Calculated properties

According to DFT-HSE06, M-niobium pentoxide has a calculated energy band gap of 3.04 eV. Experimentally, Nb2O5 (phase not stated) has a band gap of 3.49 eV. At the DFT-r2SCAN level, CuMgMnPt [F-43m] (remark: not the ground state) shows an electronic DOS in a window of about ±0.2 eV centered on the Fermi energy of 0.406 states/eV per atom, an average Fermi velocity of 7.990 10⁵ m/s, a degree of spin polarisation around E$_F$ of -24.62 %, a Hill-averaged shear modulus G$_H$ of 36.33 GPa, a Young's modulus (Voigt–Reuss–Hill average) of 98.95 GPa and an elastic stiffness coefficient c$_{11}$ of 131.2 GPa.